HSE06 ΔSCF predicts that a Si atom (bonded to 4 O at 1.60 to 1.64 Å; 5.2 Å from the defect's centre; 3.5 Å into the amorphous SiO2 from the interface) at interstitial H (charge +1; at the interface) in a stack of nitrided 4H-SiC(11-20)/SiO2 stack (remark: atoms' shifts narrowly missed their lab check; one small model of the interface; the frozen core made Si's shifts 12% too large in test molecules) has an E_B(Si 2p, with defect) − E_B(Si 2p, same atom without defect) of 0.35 eV. PBEsol on HSE06 geometries predicts that the complex formed by the O self-interstitial and substitutional Zr on the In site in cubic In2O3 (charge 0, spin 1/2, on the In site with 6 O at a mean 2.19 Å, about C1 symmetry, nucleus: Zr with 7 O at 2.01 to 2.23 Å, part of the defect, 2.01 Å from the atom with the most spin) (remark: this charge is never the stable one; the isotropic part lacks core polarization) has a ⁹¹Zr dipolar hyperfine term T (A∥ = a_iso + 2T) of 0.49 MHz. optB86b-vdW on r2SCAN geometries predicts that Cd impurity in cubic TiN (Fm-3m) (rich limits set by the pure elements or spontaneous vacancies, ignoring other compounds) (remark: the same calculation in r2SCAN missed its lab check) has a Ti-rich equilibrium activation enthalpy of diffusion via V_Ti, with its most stable site as the zero of energy of 6.04 eV, a Q (V_N mechanism, equilibrium, Ti-rich, from the most stable site) of 5.02 eV, a Q (V_Ti mechanism, equilibrium, N-rich, from the most stable site) of 3.52 eV and a N-rich equilibrium activation enthalpy of diffusion via V_N, with its most stable site as the zero of energy of 12.56 eV. HSE06 on r2SCAN geometries predicts that a Zn atom (bonded to 4 O at 1.94 to 2.03 Å) (the 3rd highest in coupling of 3 such) in amorphous In-Zn oxide (In:Zn = 1:5) (defect-free, quenched sample 6) (remark: such values missed their lab check; a learned potential made the glass) has a C_Q(⁶⁷Zn) of 12.7 MHz. transition-state theory on r2SCAN+rVV10 gives the reaction Ga-O + H2 → Ga-H + H-O of one molecule with one Ga-O bond in amorphous Ga2O3 (at one 1.84 Å bond picked as typical, with the attacked Ga bonded to 5 O, and the leaving O to 3 Ga at angles of 99° and 129° to the bond) (remark: not checked against measurements; a learned potential made the glass; other bonds change too; may be several orders of magnitude too high; the search is unsure in glasses with a metal; reducing the cations instead may be far more favourable; the attacked bond doesn't fully break; no tunnelling or back reaction) a log₁₀ of the elementary-step rate constant in s⁻¹ once the molecule has reached the bond, at 25 °C of -23.1 and a log10(r/s⁻¹) for the per-bond rate r at 25 °C and an equilibrium gas pressure of 1 bar of -30.1. PBEsol ΔSCF on r2SCAN+rVV10 geometries predicts that an N atom (in C2H7Cl2HfN2; bonded to N, 2 C and Hf) of the adsorbed product of the step O-HfCl3* + Me2NNH2 → O-HfCl2(NHNMe2)* + HCl (earlier: HfCl4 binds at O-H and loses Cl as HCl) on α-cristobalite SiO2(101) surface with 4.9 single silanol groups per nm² (coverage 0.61 per nm²) (remark: its lab check passed, but had no case like this; the product may have lower forms) has an E_B(N 1s) (adsorbate-free surface E_vac = 0, calibrated to one experimental line) of 406.16 eV. r2SCAN+rVV10//rev-vdW-DF2 predicts that HCOOH* dissociation to COOH* and H* on the Rh(111) surface with 1.9 preadsorbed EtCp ligands per nm² (1.57 nm² cell) (remark: the same calculation in rev-vdW-DF2 missed its lab check on clean surfaces' barriers; the slab's lower magnetic state isn't used; the clean surface's cell may differ in width; the clean surface's value is doubtful) has a transition-state energy relative to that on the clean surface, both referenced to the gas phase of 0.09 eV. DFT (r2SCAN) predicts that trivalent Ge center back-bonded to two Ge atoms and one O atom near the Ge(001)/Al2O3 interface (0.9 Å into the Ge from interface 1, the upper (001) face of Ge against Al2O3, total charge -1, reaction: Ge-H + H in a bond of the channel → bare Ge + H2) (remark: one path at one site in one model; not checked against measurements) has an energy of the transition state relative to the neutral dangling bond alone, H2 in the gas and an electron at the conduction edge of Ge of 1.32 eV and an energy of the final state relative to the neutral dangling bond alone, H2 in the gas and an electron at the conduction edge of Ge of -0.33 eV.